Computed values

Crystal & Case & Theory & Remark & Ec,int from the path's maximum slope, forward direction [MV/cm] & Intrinsic Ec from the steepest slope of the path (backward) [MV/cm] \\
\hline
polar orthorhombic (Pca21) HfO2 with Ba on 3.12% of the cation sites and compensating vacancies on 1.56% of the O sites & film orientation (111), biaxial strain -2%, one Hf31BaO63 SQS, switching path: uniform, via Pbcm, oxygen through the cation planes & PBEsol & the same calculation in r2SCAN+rVV10 missed its lab check; real films switch at far lower fields & 18.6 & 21.9 \\
HfO2 (polar orthorhombic, No. 29) doped with Sc and Ta on 6.25% and 6.25% of the cation sites respectively & zero external stress, single Hf28Sc2Ta2O64 SQS cell, concerted ferroelectric switching via tetragonal geometry & r²SCAN & the same calculation in r2SCAN+rVV10 missed its lab check; real films switch at far lower fields & 16.3 & 20.5 \\
(Zn, Si)-codoped w-AlN with Zn on 4.17% and Si on 4.17% of cation sites & unstressed, one Al44Zn2Si2N48 SQS, uniform polarity inversion across the flat-layer hexagonal state & PBEsol & the same calculation in r2SCAN+rVV10 missed its lab check; real films switch at far lower fields & 29.5 & 29.8 \\
wurtzite AlN with Sc on 25% of the cation sites, with the dopants filling whole columns along c & stress-free, Al36Sc12N48 cell, uniform polarization reversal through the layered hexagonal structure & PBEsol & the same calculation in r2SCAN+rVV10 missed its lab check; real films switch at far lower fields & 15.8 & 15.8 \\
polar orthorhombic (Pca21) Hf0.5Zr0.5O2 with uncompensated vacancies on 1.56% of the O sites & (001) film at -2% biaxial strain, one quasi-random Hf16Zr16O63 cell, uniform polarization reversal through the tetragonal structure & r²SCAN & the same calculation in r2SCAN+rVV10 missed its lab check; real films switch at far lower fields & 14.9 & 14.7 \\
polar orthorhombic (Pca21) HfO2 with Mg on 3.12% of the cation sites and compensating vacancies on 1.56% of the O sites & (111) film at +2% biaxial strain, one quasi-random Hf31MgO63 cell, uniform polarization reversal through the tetragonal structure & r2SCAN+rVV10 & this method missed its lab check; the tetragonal structure is distorted; real films switch at far lower fields & 13.6 & 10.0 \\
polar orthorhombic (Pca21) Hf0.5Zr0.5O2 with La on 6.25% of the cation sites and compensating vacancies on 1.56% of the O sites & (111) layer under equibiaxial strain of 0%, one Hf15Zr15La2O63 special quasi-random cell, domain-wall-free polarization reversal through the tetragonal phase & LDA & the same calculation in r2SCAN+rVV10 missed its lab check; the tetragonal structure is distorted; real films switch at far lower fields & 18.5 & 12.4 \\
ZrO2 (polar orthorhombic, No. 29) doped with Y and Ta on 6.25% and 6.25% of the cation sites respectively & film orientation (001), biaxial strain -2%, one Zr28Y2Ta2O64 SQS, switching path: uniform, via Pbcm, oxygen through the cation planes & r²SCAN & the same calculation in r2SCAN+rVV10 missed its lab check; real films switch at far lower fields & 14.8 & 14.8 \\
wurtzite Al0.75Sc0.25N with La on 8.33% of the cation sites & (0001) film at -2% biaxial strain, one quasi-random Al32Sc12La4N48 cell, uniform polarization reversal through the layered hexagonal structure & r2SCAN+rVV10 & this method missed its lab check; real films switch at far lower fields & 40.0 & 40.4 \\
w-AlN:B with B at 4.17% of cation sites & (0001) layer under equibiaxial strain of -2%, one Al46B2N48 special quasi-random cell, domain-wall-free polarity inversion through the h-BN-like layered structure & r²SCAN & the same calculation in r2SCAN+rVV10 missed its lab check; real films switch at far lower fields & 47.3 & 47.2 \\
wurtzite AlN with Lu on 8.33% of the cation sites & (0001) film at +2% biaxial strain, one quasi-random Al44Lu4N48 cell, uniform polarization reversal through the layered hexagonal structure & r2SCAN+rVV10 & this method missed its lab check; real films switch at far lower fields & 26.8 & 26.8 \\
w-Al0.75Sc0.25N:Gd with Gd at 16.7% of cation sites & unstressed, one Al28Sc12Gd8N48 SQS, uniform polarity inversion across the flat-layer hexagonal state & r2SCAN+rVV10 & this method missed its lab check; real films switch at far lower fields & 16.4 & 18.1 \\
HfO2 (polar orthorhombic, No. 29) doped with La and Ta on 6.25% and 6.25% of the cation sites respectively & zero external stress, single Hf28La2Ta2O64 SQS cell, concerted ferroelectric switching via tetragonal geometry & r²SCAN & the same calculation in r2SCAN+rVV10 missed its lab check; real films switch at far lower fields & 12.8 & 13.9 \\
wurtzite Al0.75Sc0.25N carrying Zn on the cation sublattice at 8.33% site occupancy and O on the anion sublattice at 8.33% site occupancy & unstressed, one Al32Sc12Zn4N44O4 SQS, uniform polarity inversion across the flat-layer hexagonal state & r2SCAN+rVV10 & this method missed its lab check; real films switch at far lower fields & 17.6 & 16.2 \\
ZrO2 (polar orthorhombic, No. 29) doped with Ga and Ta on 6.25% and 6.25% of the cation sites respectively & fully relaxed, one Zr28Ga2Ta2O64 SQS, uniform shift-across (SA) switching path through Pbcm, O passing through the cation planes & r2SCAN+rVV10 & this method missed its lab check; real films switch at far lower fields & 12.9 & 12.3 \\
polar orthorhombic (Pca21) ZrO2 with In on 6.25% of the cation sites and compensating vacancies on 1.56% of the O sites & zero external stress, single Zr30In2O63 SQS cell, concerted ferroelectric switching via tetragonal geometry & PBEsol & the same calculation in r2SCAN+rVV10 missed its lab check; real films switch at far lower fields & 8.0 & 8.6 \\